With DFT (LDA), we obtain for an ultrathin sheet of PbSe (remark: without LO-TO splitting) a maximum zone-center phonon frequency (no LO-TO splitting) of 209 cm^-1.